DFT-r2SCAN gives a (20-21) grain boundary in Ru with interstitial O at site 2 an energy of segregation per defect of -1.03 eV, a grain-boundary energy γGB of 0.323 J/m2, a GB excess volume of 0.340 Å and a RA product of 0.6208 fΩ m².

PET-MAD (a learned potential) gives oxygen on Ta(110) at +2% strain an adsorption energy E_ads of O at 1/4 monolayer of -6.49 eV, a ΔE_ads(O, 1/4 → 1/2 ML) of -6.00 eV, an adsorption energy E_ads of the O added between 1/2 and 1 ML of -5.08 eV and an out-of-plane O vibration frequency at 1/4 monolayer of 504 cm-1.

HSE06 (our DFT code) predicts that oxygen on a monolayer of Re on Pt(111) at +3% strain has an adsorption energy E_ads of O at 1/4 monolayer of -3.96 eV, a ΔE_ads(O, 1/4 → 1/2 ML) of -3.55 eV and an adsorption-induced work-function shift ΔΦ at θ = 1/4 ML of -0.27 eV.

r2SCAN (VASP, relaxed) predicts that the tin impurity occupying silicon site 4 in plane 5, surrounded by 4 Si, at an amorphous Ti₀.₃₃Si₀.₆₇ contact on silicon (sample 4) has a segregation energy ΔE_seg vs. bulk of -0.0595 eV, a shift in the Schottky barrier for electrons of -0.0161 eV and a ΔV on dopant incorporation of 6.79 Å³.

PET-MAD (a learned potential) gives the silicon atom hopping along the O-Si⁴⁺-O linkage in model B of the amorphous SiO₂ network (around site 1, Si-O-Si bond angles of 117° and 130°) a reaction energy of the hop of -0.0288 eV and a migration barrier of 0.615 eV.

PET-MAD (a learned potential) gives a Σ13(510) grain boundary in W with substitutional F at the loose site an energy of segregation per defect of -2.83 eV and a GB excess volume of 1.10 Å.

HSE06 with spin–orbit coupling predicts that the boron impurity occupying silicon site 4 in plane 5, surrounded by 4 Si, at an amorphous Ti₀.₅₀Si₀.₅₀ contact on silicon (sample 1) has a segregation energy ΔE_seg vs. bulk of -0.752 eV and a shift in the Schottky barrier for electrons of 0.906 eV.

DFT-r2SCAN predicts that the Mo Σ7(123) GB with one vacancy at the expanded site and one at the compressed site has an energy of segregation per defect of -3.04 eV, a grain-boundary energy γGB of 2.02 J/m2, a GB excess volume of 0.256 Å and a RA product of 0.7224 fΩ m².

HSE06 (VASP, on relaxed structures, test path: True) predicts that P migration along Si³⁺-O-Si⁴⁺ at the Si(110)/SiO₂ interface under +4.4% strain (model A, across site 19, Si-O-Si angle 143°) has a reaction energy of the hop of 0.0428 eV and a migration barrier of 1.11 eV.

r2SCAN (our DFT code) predicts that O₂ on O-precovered Pt(111) (θO = 3/8 ML, O away from the pair) has an O₂ dissociation barrier of 0.51 eV, an energy of dissociative adsorption of O₂ of -0.75 eV and a surface work function φ prior to O₂ adsorption of 6.00 eV.

PET-MAD (a learned potential) gives oxygen on a monolayer of Li on Pd on Au(111) at +2% strain an adsorption energy E_ads of O at 1/4 monolayer of -4.17 eV, a ΔE_ads(O, 1/4 → 1/2 ML) of -3.43 eV, an adsorption energy E_ads of the O added between 1/2 and 1 ML of -2.55 eV and an out-of-plane O vibration frequency at 1/4 monolayer of 302 cm-1.

r2SCAN (VASP, relaxed, spin orbit: False) predicts that Sb for Si in the film (site 2, with 5 Ti and 2 Si as neighbours) at a contact of amorphous Ti0.50Si0.50 on Si, sample 4 has a segregation energy ΔE_seg vs. bulk of -1.21 eV, a shift in the Schottky barrier for electrons of 0.0319 eV and a ΔV on dopant incorporation of 9.84 Å³.

PET-MAD (a learned potential) gives a Σ3(112) Mo grain boundary co-doped with C at interstitial position 1 and O on the small-volume Mo site an energy of segregation per defect of -1.20 eV and a GB excess volume of 1.62 Å.

HSE06 (CP2K, on a learned potential's structure) gives Si diffusion along the Si⁰-Si³⁺-O path with its Si⁰ replaced by B at the SiO₂/Si(001) interface (model A, entry 25, Si-Si bond length 2.34 Å, Si-O-Si bond angle 140°) a reaction energy of the hop of -0.815 eV and a migration barrier of 0.89 eV.

LDA (SIESTA, on a learned potential's structure, single-ζ) predicts that a Σ5(210) grain boundary in Rh with Cl for its roomy atom has a RA product of 0.6341 fΩ m².

r2SCAN (VASP, relaxed, test path: True) gives Ga making the Si(0)-Si(+3)-O diffusion jump at the (110)-oriented Si/SiO₂ boundary strained by -1.2% (total charge +1, structural model A, entry no. 1: 2.33 Å Si-Si bond, 125° Si-O-Si angle) a reaction energy of the hop of 0.579 eV and a migration barrier of 1.82 eV.

r2SCAN (VASP, relaxed, force limit: 0.01) predicts that the Ga-doped a-Ti₀.₅₀(Si,Ge)0.50/Si₀.₅Ge₀.₅ contact (sample 11, dopant on Ge site 11 of the film, next to 5 Ti, 2 Ge and 1 Si) has a segregation energy ΔE_seg vs. bulk of -0.511 eV, a shift in the Schottky barrier for electrons of -0.00682 eV and a ΔV on dopant incorporation of -2.71 Å³.

PET-MAD (a learned potential) predicts that a Σ11(113) grain boundary in Rh with B for its tight atom has an energy of segregation per defect of -0.405 eV, a grain-boundary energy γGB of -0.113 J/m2 and a GB excess volume of 0.663 Å.

r2SCAN (VASP, four layers) gives chemisorbed oxygen on Cu(111) with +3% lattice strain an adsorption energy E_ads of O at 1/4 monolayer of -1.85 eV, a ΔE_ads(O, 1/4 → 1/2 ML) of -0.611 eV, an adsorption energy E_ads of the O added between 1/2 and 1 ML of 0.813 eV, an adsorption-induced work-function shift ΔΦ at θ = 1/4 ML of 0.97 eV and an out-of-plane O vibration frequency at 1/4 monolayer of 448 cm-1.

the mean of r2SCAN and BEEF-vdW predicts that O_ads on W(110) (O₂ dose 1000 L, dosing temperature 250 K) has an adsorption energy E_ads of the final O adatoms of -3.38 eV and a mean adsorption energy of oxygen of -3.85 eV.

r2SCAN (CP2K, on a learned potential's structure) predicts that lithium diffusion (charge q = +1) via the Si⁰–Si²⁺–O pathway at the +1.0% strained SiO₂/Si(001) interface (model B, entry 33, d(Si–Si) = 2.37 Å, ∠Si–O–Si = 143°) has an E_form vs. the atom in crystalline Si and a host of equal charge of -1.17 eV and a reaction energy of the hop of -1.51 eV.

PET-OMATPES (a learned potential) gives a Σ5 twist (100) grain boundary in Co, second form, with B in hole 1 and S in hole 2 and S for its roomy atom an energy of segregation per defect of -1.72 eV, a grain-boundary energy γGB of -1.06 J/m2 and a GB excess volume of 1.12 Å.

DFT-r2SCAN gives a Σ5(310) Cu grain boundary with O at interstitial sites 1 and 2 an energy of segregation per defect of -1.32 eV, a grain-boundary energy γGB of -1.13 J/m2 and a GB excess volume of 1.27 Å.

r2SCAN (VASP, four layers) predicts that oxygen on Ru(0001) at -2.5% strain has an adsorption energy E_ads of O at 1/4 monolayer of -2.85 eV, a ΔE_ads(O, 1/4 → 1/2 ML) of -2.29 eV, an adsorption energy E_ads of the O added between 1/2 and 1 ML of -1.59 eV and an adsorption-induced work-function shift ΔΦ at θ = 1/4 ML of 0.19 eV.